Formula; System; Method; Total net spin on aluminum atoms [electrons]; Total net spin on nitrogen atoms [electrons]; Total net spin on titanium atoms [electrons]; Total net spin on yttrium atoms [electrons]
w-AlN; defect pair of Al-site Ti and Al-site Y, -1 charge state, spin-1, near-Cs symmetry; r2SCAN on HSE06 geometries; 0.20; 0.28; 1.45; 0.07